Simulation summary

## Ag2F8InLa (No. 10)
r2SCAN results
electron mass (at 9° from the normal to the ab plane): 0.50 m_e
electron mass (at 9° from a): 0.54 m_e
electron mass (along b): 0.62 m_e

## Br2Cl4NbTl2 (No. 12)
r2SCAN+rVV10 results
electron mass (at 8° from a): 1.8 m_e
electron mass (along b): 2.3 m_e
electron mass (at 8° from the normal to the ab plane): 2.9 m_e

## O4TiV (No. 8)
r2SCAN+U results
electron mass (along b): 0.95 m_e
electron mass (at 4° from c): 1.5 m_e
electron mass (at 4° from the normal to the bc plane): 38 m_e

## Ca2GaInTe5 (No. 36)
r2SCAN+rVV10 results
electron mass (along c): 0.46 m_e
electron mass (along a): 0.87 m_e
electron mass (along b): 1.3 m_e

## Br6KNp2 (No. 12)
r2SCAN+rVV10 results
electron mass (along a): 7.0 m_e

## CuTe2I (P21/c)
r2SCAN+rVV10 results
electron mass (at 20° from the normal to the ab plane): 0.72 m_e
electron mass (along b): 0.78 m_e
electron mass (at 20° from a): 3.5 m_e

## AsF5 (P63/mmc)
r2SCAN+rVV10 results
electron mass (in the ab plane): 0.84 m_e
electron mass (along c): 0.82 m_e

## K2CdZr(C2O4)4·8H2O (No. 82)
r2SCAN+rVV10 results
electron mass (in the ab plane): 8.9 m_e

## InIrSe3 (R-3)
r2SCAN+rVV10 results
electron mass (in the ab plane): 0.16 m_e
electron mass (along c): 0.17 m_e

## AgCuF6In (No. 15)
r2SCAN results
electron mass (along b): 24 m_e

## Fe2MgO6Pd (No. 146)
r2SCAN+U results
electron mass (in the ab plane): 4.0 m_e
electron mass (along c): 2.9 m_e

## FeH7Na3 (No. 136)
r2SCAN results
electron mass (in the ab plane): 0.86 m_e
electron mass (along c): 1.9 m_e

## TmYCr2O8 (F222)
r2SCAN+U results
electron mass (along a): 2.3 m_e
electron mass (along b): 6.8 m_e
electron mass (along c): 6.8 m_e

## BiO8Pb2Sb (No. 65)
r2SCAN results
electron mass (along b): 0.35 m_e
electron mass (along a): 1.0 m_e
electron mass (along c): 1.2 m_e

## Fe3O13P3Sr (No. 11)
r2SCAN+U results
electron mass (along b): 1.4 m_e

## LiO2Sm (No. 14)
r2SCAN results
electron mass (at 2° from a): 0.80 m_e
electron mass (at 2° from the normal to the ab plane): 1.5 m_e
electron mass (along b): 6.7 m_e